{"compound": "wurtzite magnesium telluride", "space_group": "P6₃mc, No. 186", "system": "-1% biaxial strain in the (11-20) plane", "method": "PBEsol", "E_strained − E_unstrained [meV per atom]": 1.026, "average in-plane stress (tensile positive) [GPa]": -0.472}
{"compound": "monoclinic Al₅Ni₂CoPt₂", "space_group": "C2/m, No. 12", "system": "+0.8% uniaxial strain along [010]", "method": "PET-OMat-S (machine-learned potential)", "E_strained − E_unstrained [meV per atom]": 0.372, "uniaxial tensile stress (negative in compression) [GPa]": 1.094}
{"compound": "hexagonal ordered In₀.₅Ga₀.₅S", "space_group": "P-6m2, No. 187", "system": "+4.5% biaxial strain in the (0001) plane, other dimensions held", "method": "PBE+D3(BJ)", "E_strained − E_unstrained [meV per atom]": 30.17, "average in-plane stress (tensile positive) [GPa]": 4.228}
{"compound": "tetragonal LiBaTeF", "space_group": "P4/nmm, No. 129", "system": "-2.4% biaxial strain in the (110) plane", "method": "PBEsol", "E_strained − E_unstrained [meV per atom]": 5.883, "average in-plane stress (tensile positive) [GPa]": -1.669}
{"compound": "monoclinic FePd₂AgO₄", "space_group": "C2/m, No. 12", "system": "-3% biaxial strain in the (001) plane, other dimensions held", "method": "PBEsol", "remark": "doubtful", "E_strained − E_unstrained [meV per atom]": 31.78}
{"compound": "monoclinic Al₃InNAs₃", "space_group": "Cm, No. 8", "system": "+1% biaxial strain in the (001) plane", "method": "PBEsol", "E_strained − E_unstrained [meV per atom]": 1.337, "average in-plane stress (tensile positive) [GPa]": 1.078}
{"compound": "stishovite (silicon dioxide)", "system": "+2.25% shear strain between [110] and [001]", "method": "PBEsol", "E_strained − E_unstrained [meV per atom]": 2.998, "shear stress τ [GPa]": 5.434}
{"compound": "rhombohedral Hg₃Cu₆As₄S₁₂", "space_group": "R3, No. 146", "system": "+1.5% uniaxial strain along [0001]", "method": "MACE-MPA-0+D3(BJ) (machine-learned potential)", "E_strained − E_unstrained [meV per atom]": 1.001, "uniaxial tensile stress (negative in compression) [GPa]": 1.072}
{"compound": "CuPt-ordered InP₀.₅As₀.₅", "system": "+3% biaxial strain in the (10-10) plane", "method": "PBEsol+D3(BJ)", "E_strained − E_unstrained [meV per atom]": 15.51, "average in-plane stress (tensile positive) [GPa]": 3.305}
{"compound": "tetragonal AgPtMg₂", "space_group": "P4/mmm, No. 123", "system": "+1.8% shear strain between [100] and [001]", "method": "PBEsol", "remark": "doubtful", "E_strained − E_unstrained [meV per atom]": 1.223}
{"compound": "trigonal ScInCu₂O₄", "space_group": "P-3m1, No. 164", "system": "+1.5% biaxial strain in the (11-20) plane", "method": "PBE", "E_strained − E_unstrained [meV per atom]": 5.073, "average in-plane stress (tensile positive) [GPa]": 4.040}
{"compound": "GeSi2C3", "space_group": "P63mc", "system": "-2.4% biaxial strain in the (11-20) plane, other dimensions held", "method": "MACE-MPA-0 (machine-learned potential)", "E_strained − E_unstrained [meV per atom]": 20.74, "average in-plane stress (tensile positive) [GPa]": -13.07}
{"compound": "monoclinic AlIn₅P₂As₄", "space_group": "Pm, No. 6", "system": "-0.8% biaxial strain in the (001) plane", "method": "PBE", "E_strained − E_unstrained [meV per atom]": 1.258, "average in-plane stress (tensile positive) [GPa]": -0.940}
{"compound": "tetragonal ordered Sn₀.₁Si₀.₉", "space_group": "I-4m2, No. 119", "system": "-1% uniaxial strain along [001]", "method": "GFN1-xTB (tight binding)", "E_strained − E_unstrained [meV per atom]": 0.578, "uniaxial tensile stress (negative in compression) [GPa]": -0.806}
{"compound": "rhombohedral ZnHgSeTe", "space_group": "R3m, No. 160", "system": "+1% uniaxial strain along [11-20]", "method": "PBE", "E_strained − E_unstrained [meV per atom]": 0.421, "uniaxial tensile stress (negative in compression) [GPa]": 0.459}
{"compound": "rhombohedral ordered AlP₀.₅As₀.₅", "space_group": "R3m, No. 160", "system": "+3% biaxial strain in the (0001) plane, other dimensions held", "method": "PBE", "E_strained − E_unstrained [meV per atom]": 21.56, "average in-plane stress (tensile positive) [GPa]": 4.875}